{"formula": "AgAuTe", "sg": "C2/m", "xc": "r2SCAN+rVV10", "shortest Au–Te distance [Å]": 2.62, "shortest Ag–Te distance [Å]": 2.81}
{"formula": "Y₄ZrCo₅", "sg": "P4/mmm", "xc": "r²SCAN", "heat of formation [eV atom⁻¹]": -0.14}
{"formula": "Zr3Ti2Ge3", "sg": "P63/mcm", "xc": "r²SCAN", "plasma frequency ωp [eV]": 2.54, "rms Fermi velocity ⟨v_F²⟩^(1/2) [×10⁵ m/s]": 3.19, "ρ·λ [×10⁻¹⁶ Ω m²]": 25.3, "ωp,min [eV]": 2.32, "maximum Drude plasma frequency [eV]": 2.94, "resistivity scaling figure of merit ρλ for the best axis [×10⁻¹⁶ Ω m²]": 18.4}
{"formula": "Pr3Si2O7Cl3", "sg": "P21", "xc": "r²SCAN", "G [GPa]": 46.9, "E [GPa]": 120, "Poisson's ratio ν": 0.28, "volumetric mass density [g/cm3]": 4.81, "hydrostatic bulk modulus [GPa]": 91.0, "universal elastic anisotropy (AU)": 0.04}
{"formula": "TlP15", "sg": "P-1", "xc": "r2SCAN+rVV10", "average Bader volume of Tl [Å³]": 30.5, "average Bader volume of P [Å³]": 22.0}
{"formula": "Sc₆AuZn₅", "sg": "Cmmm", "xc": "r²SCAN", "σ_abs/V for a small spherical nanoparticle in water at λ = 400–700 nm [μm²/μm³]": 19, "σ_abs/V for a small spherical nanoparticle in water at λ = 700–1350 nm [μm²/μm³]": 7.9}
{"formula": "Ag₂ScAlO₄", "sg": "P3̄m1", "xc": "r²SCAN", "G [GPa]": 45.9, "E [GPa]": 125, "Poisson's ratio ν": 0.36, "volumetric mass density [g/cm3]": 5.90, "hydrostatic bulk modulus [GPa]": 146, "universal elastic anisotropy (AU)": 7.1}
{"formula": "RbTlIBr", "sg": "P4/mmm", "xc": "r2SCAN+rVV10 shifted to the HSE06 gap", "n(E ⊥ c) at 589 nm": 1.98, "refractive index nc at 589 nm": 2.16}
{"formula": "Ra₂ScO₃F", "sg": "I4mm", "xc": "r²SCAN", "average Bader volume of Ra [Å³]": 27.6, "average Bader volume of Sc [Å³]": 8.5, "average Bader volume of O [Å³]": 15.0, "average Bader volume of F [Å³]": 15.1}
{"formula": "C13H23N3O3", "sg": "P1", "xc": "r2SCAN+rVV10", "effective mass of electrons [mₑ]": 7.80}
{"formula": "Cs₆NbF₁₂", "sg": "R3̄", "xc": "r²SCAN", "magnetic Curie temperature [K]": 33, "mean-field estimate of the ordering temperature [K]": 99, "Weiss constant θ [K]": 99, "magnon bandwidth [meV]": 621}
{"formula": "ZnInGa₃", "sg": "I4mm", "xc": "r²SCAN", "ε″ (interband, 0.5 eV)": 85, "ε″ (interband, 0.75 eV)": 61, "ε″ (interband, 1 eV)": 60, "ε″ (interband, 1.25 eV)": 59, "ε″ (interband, 1.5 eV)": 74, "ε″ (interband, 2 eV)": 37}
{"formula": "Rb₂TlInF₆", "sg": "R3̄", "xc": "r²SCAN", "heat of formation [eV atom⁻¹]": -2.75}
{"formula": "MgCr₂HfS₆", "sg": "R3", "xc": "r2SCAN shifted to the HSE06 gap", "n(E ⊥ c) at 589 nm": 3.36, "refractive index nc at 589 nm": 4.31}
{"formula": "Cr₄Zn₂CN", "sg": "P3̄m1", "xc": "r²SCAN", "relative change in magnetic moment per unit volumetric strain, (dM/M)/(dV/V)": 1.93, "hydrostatic bulk modulus [GPa]": 132}
{"formula": "TiNbSi₂P₂", "sg": "P4mm", "xc": "r²SCAN", "CIE L*": 75, "a* value": 0.00, "b*": -4, "chroma C*": 4}
{"formula": "pyrochlore Lu₂Ti₂O₇", "xc": "r²SCAN", "B/G": 1.89, "longitudinal wave speed cL [km s⁻¹]": 6.96, "transverse speed of sound [km s⁻¹]": 3.88, "Debye velocity [km s⁻¹]": 4.32, "Debye temp. [K]": 572, "lower limit of lattice thermal conductivity [W m⁻¹ K⁻¹]": 1.6}
{"formula": "SrCa2IrO6", "sg": "P21/c", "case": "193Ir Mössbauer spectrum", "xc": "r²SCAN", "Ir isomer shift δ (vs. Ir metal) [mm/s]": 0.95}
{"formula": "AgTa₄S₈", "sg": "Pm", "xc": "r2SCAN+rVV10", "bulk elastic modulus [GPa]": 64}
{"formula": "CsCuZrTe₂S", "sg": "Cmcm", "xc": "r2SCAN+rVV10", "heat of formation [eV atom⁻¹]": -1.13}
{"formula": "Mn₃Co", "sg": "Immm", "xc": "r²SCAN", "σ_abs/V for a small spherical nanoparticle in water at λ = 400–700 nm [μm²/μm³]": 11, "σ_abs/V for a small spherical nanoparticle in water at λ = 700–1350 nm [μm²/μm³]": 4.4}
{"formula": "Cr2MnCo5", "sg": "I4/mmm", "xc": "r²SCAN", "average net Bader charge per Cr atom [e]": 0.44, "average net Bader charge per Mn atom [e]": 0.48, "average net Bader charge per Co atom [e]": -0.27}
{"formula": "Y₁₆Mg₃Ni₄Al", "sg": "R3m", "xc": "r²SCAN", "Y 4d partial density of states at the Fermi level per eV per Y atom": 1.10, "Ni 3d partial density of states at the Fermi level per eV per Ni atom": 0.33, "Al 3p partial density of states at the Fermi level per eV per Al atom": 0.59}
{"formula": "Tl2PaNpO6", "sg": "I4/mmm", "xc": "r²SCAN", "abs(m_spin) on Np (SOC) [μB]": 1.65, "total spin mag. moment incl. SO coupling [μB per formula unit]": 1.85}
{"formula": "CaRhPtGa₂", "sg": "I4̄m2", "xc": "r²SCAN", "real part of the relative permittivity at 633 nm": -3.4, "imaginary permittivity ε″ at 633 nm": 20}
{"formula": "WP", "sg": "P6̄m2", "xc": "r²SCAN", "unscreened Drude plasma energy [eV]": 6.00, "lowest of the three principal unscreened plasma energies [eV]": 5.61, "lowest bulk plasmon energy [eV]": 1.32, "interband transition threshold [eV]": 1.27, "extent of the optically clear region above the plasmon energy [eV]": 0.00, "solar absorptance of an opaque sample [%]": 49}
{"formula": "LaPtAlSi₂", "sg": "I4mm", "xc": "r²SCAN", "3p orbital population per Al atom (occupied states)": 2.0, "barycentre of the filled part of the Al 3p band referenced to the Fermi energy [eV]": -3.77, "3p orbital population per Si atom (occupied states)": 2.7, "barycentre of the filled part of the Si 3p band referenced to the Fermi energy [eV]": -3.85}
{"formula": "SrAl₂Se₄", "sg": "Cccm", "xc": "r2SCAN+rVV10", "elastic stiffness constant C11 [GPa]": 104, "elastic stiffness constant C12 [GPa]": 20.5, "elastic stiffness constant C13 [GPa]": 19.9, "elastic stiffness constant C22 [GPa]": 58.9, "elastic stiffness constant C23 [GPa]": 18.1, "elastic stiffness constant C33 [GPa]": 61.0}
{"formula": "Cs₆AgAu₂I₃", "sg": "C2/m", "xc": "r2SCAN+rVV10", "5p orbital population per I atom (occupied states)": 5.7, "mean energy of the filled iodine 5p states measured from the valence band edge [eV]": -2.05}
{"formula": "Sr₆Cu(CN₂)₂N₃", "sg": "P2₁/c", "xc": "r²SCAN", "electron effective mass perpendicular to the bc plane [mₑ]": 0.59, "electron effective mass me* along the b direction [mₑ]": 0.99, "me*[001] [mₑ]": 4.2}
{"formula": "C₁₂H₁₂I₂N₂Zn", "sg": "C2/c", "xc": "r2SCAN+rVV10", "average Bader volume of N [Å³]": 13.5, "average Bader volume of H [Å³]": 6.6, "average Bader volume of Zn [Å³]": 13.3, "average Bader volume of C [Å³]": 10.2, "average Bader volume of I [Å³]": 53.6}
{"formula": "CdUMoO₆", "sg": "P4₂nm", "xc": "r2SCAN+U", "effective mass of electrons [mₑ]": 2.60}